{"compound": "Ba2LaSbO6", "space_group": "Fm-3m", "system": "Mössbauer signal from 121Sb nuclei", "method": "DFT-r2SCAN", "chemical isomer shift of antimony with respect to InSb [mm/s]": 8.13, "quadrupole coupling eQV_zz at the Sb site [mm/s]": 0.00}
{"compound": "Ca3SbP", "space_group": "C2/m", "system": "121Sb Mössbauer spectrum", "method": "r2SCAN+rVV10", "chemical isomer shift of antimony with respect to InSb [mm/s]": 1.55, "quadrupole coupling eQV_zz at the Sb site [mm/s]": -1.37, "EFG Vzz (Sb) [×10²¹ V/m²]": 3.13, "(Vxx − Vyy)/Vzz at the Sb site": 0.54}
{"compound": "SrPb2Sb2", "space_group": "R-3m", "system": "Mössbauer signal from 121Sb nuclei", "method": "r2SCAN+rVV10", "chemical isomer shift of antimony with respect to InSb [mm/s]": 0.31, "quadrupole coupling eQV_zz at the Sb site [mm/s]": 3.56, "EFG Vzz (Sb) [×10²¹ V/m²]": -8.13, "(Vxx − Vyy)/Vzz at the Sb site": 0.00}
{"compound": "Zr2CuSb", "space_group": "P21/m", "system": "Mössbauer signal from 121Sb nuclei", "method": "DFT-r2SCAN", "chemical isomer shift of antimony with respect to InSb [mm/s]": 2.27, "quadrupole coupling eQV_zz at the Sb site [mm/s]": 1.23, "EFG Vzz (Sb) [×10²¹ V/m²]": -2.80, "(Vxx − Vyy)/Vzz at the Sb site": 0.31}
{"compound": "Ca2LaSb2", "space_group": "P-3m1", "system": "121Sb Mössbauer spectrum", "method": "r2SCAN+rVV10", "chemical isomer shift of antimony with respect to InSb [mm/s]": 1.51, "quadrupole coupling eQV_zz at the Sb site [mm/s]": -1.27, "EFG Vzz (Sb) [×10²¹ V/m²]": 2.89, "(Vxx − Vyy)/Vzz at the Sb site": 0.00}
{"compound": "Sn4SbAsTe2", "space_group": "P2/m", "system": "121Sb Mössbauer spectrum", "method": "r2SCAN+rVV10", "chemical isomer shift of antimony with respect to InSb [mm/s]": -0.63, "quadrupole coupling eQV_zz at the Sb site [mm/s]": -1.04, "EFG Vzz (Sb) [×10²¹ V/m²]": 2.38, "(Vxx − Vyy)/Vzz at the Sb site": 0.42}
{"compound": "FrSbCl6", "space_group": "C2/c", "system": "Mössbauer signal from 121Sb nuclei", "method": "r2SCAN+rVV10", "chemical isomer shift of antimony with respect to InSb [mm/s]": 4.72, "quadrupole coupling eQV_zz at the Sb site [mm/s]": 0.60, "EFG Vzz (Sb) [×10²¹ V/m²]": -1.37, "(Vxx − Vyy)/Vzz at the Sb site": 0.50}
{"compound": "Sr2Pd4Ge3Sb", "space_group": "P-4m2", "system": "Mössbauer signal from 121Sb nuclei", "method": "DFT-r2SCAN", "chemical isomer shift of antimony with respect to InSb [mm/s]": 0.34, "quadrupole coupling eQV_zz at the Sb site [mm/s]": 8.41, "EFG Vzz (Sb) [×10²¹ V/m²]": -19.2, "(Vxx − Vyy)/Vzz at the Sb site": 0.00}
{"compound": "Rb3SbO3Se", "space_group": "R3c", "system": "Mössbauer signal from 121Sb nuclei", "method": "r2SCAN+rVV10", "chemical isomer shift of antimony with respect to InSb [mm/s]": 4.92, "quadrupole coupling eQV_zz at the Sb site [mm/s]": -3.02, "EFG Vzz (Sb) [×10²¹ V/m²]": 6.89, "(Vxx − Vyy)/Vzz at the Sb site": 0.00}
{"compound": "Y3SbO3", "space_group": "C2/m", "system": "Mössbauer signal from 121Sb nuclei", "method": "DFT-r2SCAN", "chemical isomer shift of antimony with respect to InSb [mm/s]": 1.46, "quadrupole coupling eQV_zz at the Sb site [mm/s]": -1.52, "EFG Vzz (Sb) [×10²¹ V/m²]": 3.47, "(Vxx − Vyy)/Vzz at the Sb site": 0.22}
{"compound": "TlSb4F13", "space_group": "I-4", "system": "121Sb Mössbauer spectrum", "method": "DFT-r2SCAN", "chemical isomer shift of antimony with respect to InSb [mm/s]": -6.76, "quadrupole coupling eQV_zz at the Sb site [mm/s]": 16.22, "EFG Vzz (Sb) [×10²¹ V/m²]": -37.0, "(Vxx − Vyy)/Vzz at the Sb site": 0.12}
{"compound": "paracostibite cobalt antimony sulfide", "system": "Mössbauer signal from 121Sb nuclei", "method": "DFT-r2SCAN", "chemical isomer shift of antimony with respect to InSb [mm/s]": -0.68, "quadrupole coupling eQV_zz at the Sb site [mm/s]": -16.26, "EFG Vzz (Sb) [×10²¹ V/m²]": 37.1, "(Vxx − Vyy)/Vzz at the Sb site": 0.16}
{"compound": "Ba2La2Sb2O", "space_group": "I4/mmm", "system": "Mössbauer signal from 121Sb nuclei", "method": "r2SCAN+rVV10", "chemical isomer shift of antimony with respect to InSb [mm/s]": 1.41, "quadrupole coupling eQV_zz at the Sb site [mm/s]": 0.02, "EFG Vzz (Sb) [×10²¹ V/m²]": -0.055, "(Vxx − Vyy)/Vzz at the Sb site": 0.00}
{"compound": "Pb4LaSb3O13", "space_group": "R3m", "system": "121Sb Mössbauer spectrum", "method": "DFT-r2SCAN", "chemical isomer shift of antimony with respect to InSb [mm/s]": 8.26, "quadrupole coupling eQV_zz at the Sb site [mm/s]": 5.09, "EFG Vzz (Sb) [×10²¹ V/m²]": -11.6, "(Vxx − Vyy)/Vzz at the Sb site": 0.14}
{"compound": "Zr6NiSb2", "space_group": "P-62m", "system": "Mössbauer signal from 121Sb nuclei", "method": "DFT-r2SCAN", "chemical isomer shift of antimony with respect to InSb [mm/s]": 2.12, "quadrupole coupling eQV_zz at the Sb site [mm/s]": -0.75, "EFG Vzz (Sb) [×10²¹ V/m²]": 1.70, "(Vxx − Vyy)/Vzz at the Sb site": 0.00}
{"compound": "LaScSb", "space_group": "P4/nmm", "system": "Mössbauer signal from 121Sb nuclei", "method": "r2SCAN+rVV10", "chemical isomer shift of antimony with respect to InSb [mm/s]": 1.70, "quadrupole coupling eQV_zz at the Sb site [mm/s]": -1.81, "EFG Vzz (Sb) [×10²¹ V/m²]": 4.14, "(Vxx − Vyy)/Vzz at the Sb site": 0.00}
{"compound": "Ni7GeSb2P2", "space_group": "I4/mmm", "system": "Mössbauer signal from 121Sb nuclei", "method": "DFT-r2SCAN", "chemical isomer shift of antimony with respect to InSb [mm/s]": -0.69, "quadrupole coupling eQV_zz at the Sb site [mm/s]": -2.03, "EFG Vzz (Sb) [×10²¹ V/m²]": 4.64, "(Vxx − Vyy)/Vzz at the Sb site": 0.00}
{"compound": "Ca2Sb", "space_group": "P4/nmm", "system": "Mössbauer signal from 121Sb nuclei", "method": "r2SCAN+rVV10", "chemical isomer shift of antimony with respect to InSb [mm/s]": 1.55, "quadrupole coupling eQV_zz at the Sb site [mm/s]": -0.65, "EFG Vzz (Sb) [×10²¹ V/m²]": 1.49, "(Vxx − Vyy)/Vzz at the Sb site": 0.00}
{"compound": "K2CaPbSb2", "space_group": "Ibam", "system": "Mössbauer signal from 121Sb nuclei", "method": "r2SCAN+rVV10", "chemical isomer shift of antimony with respect to InSb [mm/s]": 0.24, "quadrupole coupling eQV_zz at the Sb site [mm/s]": 8.05, "EFG Vzz (Sb) [×10²¹ V/m²]": 18.4, "(Vxx − Vyy)/Vzz at the Sb site": 0.98}
{"compound": "La2SbO", "space_group": "P4/nmm", "system": "121Sb Mössbauer spectrum", "method": "r2SCAN+rVV10", "chemical isomer shift of antimony with respect to InSb [mm/s]": 1.45, "quadrupole coupling eQV_zz at the Sb site [mm/s]": 0.29, "EFG Vzz (Sb) [×10²¹ V/m²]": -0.66, "(Vxx − Vyy)/Vzz at the Sb site": 0.00}
{"compound": "Pd3Sb", "space_group": "I4/mmm", "system": "Mössbauer signal from 121Sb nuclei", "method": "DFT-r2SCAN", "chemical isomer shift of antimony with respect to InSb [mm/s]": 0.62, "quadrupole coupling eQV_zz at the Sb site [mm/s]": 1.07, "EFG Vzz (Sb) [×10²¹ V/m²]": -2.45, "(Vxx − Vyy)/Vzz at the Sb site": 0.00}
{"compound": "half-Heusler copper manganese antimonide", "system": "Mössbauer signal from 121Sb nuclei", "method": "DFT-r2SCAN", "chemical isomer shift of antimony with respect to InSb [mm/s]": 1.50, "quadrupole coupling eQV_zz at the Sb site [mm/s]": 0.08, "EFG Vzz (Sb) [×10²¹ V/m²]": -0.178, "(Vxx − Vyy)/Vzz at the Sb site": 0.00}
{"compound": "Sc6WSb2", "space_group": "P-62m", "system": "Mössbauer signal from 121Sb nuclei", "method": "DFT-r2SCAN", "chemical isomer shift of antimony with respect to InSb [mm/s]": 1.76, "quadrupole coupling eQV_zz at the Sb site [mm/s]": -0.42, "EFG Vzz (Sb) [×10²¹ V/m²]": 0.95, "(Vxx − Vyy)/Vzz at the Sb site": 0.00}
{"compound": "Er3Au3Sb4", "space_group": "I-43d", "system": "Mössbauer signal from 121Sb nuclei", "method": "DFT-r2SCAN", "chemical isomer shift of antimony with respect to InSb [mm/s]": 0.48, "quadrupole coupling eQV_zz at the Sb site [mm/s]": 9.62, "EFG Vzz (Sb) [×10²¹ V/m²]": -21.9, "(Vxx − Vyy)/Vzz at the Sb site": 0.00}
{"compound": "CaRh6SiSb3", "space_group": "P-6m2", "system": "Mössbauer signal from 121Sb nuclei", "method": "DFT-r2SCAN", "chemical isomer shift of antimony with respect to InSb [mm/s]": 1.87, "quadrupole coupling eQV_zz at the Sb site [mm/s]": -5.23, "EFG Vzz (Sb) [×10²¹ V/m²]": 11.9, "(Vxx − Vyy)/Vzz at the Sb site": 0.84}
{"compound": "Rh2SbAs", "space_group": "Pmc21", "system": "Mössbauer signal from 121Sb nuclei", "method": "DFT-r2SCAN", "chemical isomer shift of antimony with respect to InSb [mm/s]": 0.97, "quadrupole coupling eQV_zz at the Sb site [mm/s]": 5.19, "EFG Vzz (Sb) [×10²¹ V/m²]": -11.8, "(Vxx − Vyy)/Vzz at the Sb site": 0.95}
{"compound": "Tl3PuSb2Se6", "space_group": "C2/m", "system": "121Sb Mössbauer spectrum", "method": "r2SCAN+rVV10", "chemical isomer shift of antimony with respect to InSb [mm/s]": -7.85, "quadrupole coupling eQV_zz at the Sb site [mm/s]": 1.11, "EFG Vzz (Sb) [×10²¹ V/m²]": -2.52, "(Vxx − Vyy)/Vzz at the Sb site": 0.16}
{"compound": "MnAm2SbO7", "space_group": "Imma", "system": "121Sb Mössbauer spectrum", "method": "DFT-r2SCAN", "chemical isomer shift of antimony with respect to InSb [mm/s]": 7.49, "quadrupole coupling eQV_zz at the Sb site [mm/s]": -6.08, "EFG Vzz (Sb) [×10²¹ V/m²]": 13.9, "(Vxx − Vyy)/Vzz at the Sb site": 0.38}
{"compound": "ScPt9Sb2", "space_group": "P4/mmm", "system": "Mössbauer signal from 121Sb nuclei", "method": "DFT-r2SCAN", "chemical isomer shift of antimony with respect to InSb [mm/s]": 0.78, "quadrupole coupling eQV_zz at the Sb site [mm/s]": -1.08, "EFG Vzz (Sb) [×10²¹ V/m²]": 2.47, "(Vxx − Vyy)/Vzz at the Sb site": 0.00}
{"compound": "Rh2CrSb", "space_group": "I4/mmm", "system": "121Sb Mössbauer spectrum", "method": "DFT-r2SCAN", "chemical isomer shift of antimony with respect to InSb [mm/s]": 3.15, "quadrupole coupling eQV_zz at the Sb site [mm/s]": 0.13}
{"compound": "HfMnSb2", "space_group": "P-3m1", "system": "121Sb Mössbauer spectrum", "method": "DFT-r2SCAN", "chemical isomer shift of antimony with respect to InSb [mm/s]": 1.18, "quadrupole coupling eQV_zz at the Sb site [mm/s]": -1.19, "EFG Vzz (Sb) [×10²¹ V/m²]": 2.71, "(Vxx − Vyy)/Vzz at the Sb site": 0.00}
{"compound": "filled skutterudite BaRu4Sb12", "system": "Mössbauer signal from 121Sb nuclei", "method": "DFT-r2SCAN", "chemical isomer shift of antimony with respect to InSb [mm/s]": -0.35, "quadrupole coupling eQV_zz at the Sb site [mm/s]": 7.94, "EFG Vzz (Sb) [×10²¹ V/m²]": -18.1, "(Vxx − Vyy)/Vzz at the Sb site": 0.58}